First-principles data

According to r²SCAN+rVV10, CrMo2Se2S4 [R3m] has an average phonon frequency of 260 cm^-1, a first-moment Debye temperature of 500 K, a maximum phonon gap of 45 cm^-1, a phonon zero-point energy EZP of 48.4 meV/atom and a constant-volume specific heat capacity at 298 K of 0.366 J/g·K.